Formula, Space group, Functional, Modulus of rigidity (G) [GPa], Young's modulus E [GPa]
KFe2As2, I4/mmm, DFT (r2SCAN), 23, 57
Ni3P, I-4, DFT (r2SCAN), 63, 173
Zr3Zn3N, No. 227, DFT (r2SCAN), 87, 216
Ag2MgGeTe4, I-4, DFT (r2SCAN), 14, 37
Bi2Cu(SeO3)4, No. 14, DFT (r2SCAN), 20, 52
YScO2, No. 166, DFT (r2SCAN), 57, 149
Nd3Lu, No. 221, DFT (r2SCAN), 20, 50
TiNbRe2, No. 225, DFT (r2SCAN), 119, 309
Fe6GaAl5, Cmmm, DFT (r2SCAN), 80, 202
La2InO2, No. 139, DFT (r2SCAN), 31, 79
K2PdAs2, No. 63, r²SCAN+rVV10, 14, 35
ThP2S6, No. 84, r²SCAN+rVV10, 12, 30
RhAsS, No. 198, r²SCAN+rVV10, 104, 258
Bi2MgSe4, R-3m, r²SCAN+rVV10, 22, 55
BaNi4O8, No. 166, r²SCAN+U, 46, 118
Nb2MoRu, No. 225, DFT (r2SCAN), 108, 282